Calculated properties

At the r2SCAN level, tetragonal NbNi15Ge4 (#123) shows a Nb 4d partial density of states at the Fermi level per eV per Nb atom of 0.11, a Ni 3d partial density of states at the Fermi level per eV per Ni atom of 0.23, a Ge 4s partial density of states at the Fermi level per eV per Ge atom of 0.002 and a Ge 4p partial density of states at the Fermi level per eV per Ge atom of 0.14.
According to r2SCAN, hexagonal Ti6NiTe2 (#189) has a Ti 3d partial density of states at the Fermi level per eV per Ti atom of 0.91, a Ni 3d partial density of states at the Fermi level per eV per Ni atom of 0.34, a Te 5s partial density of states at the Fermi level per eV per Te atom of 0.005 and a Te 5p partial density of states at the Fermi level per eV per Te atom of 0.022.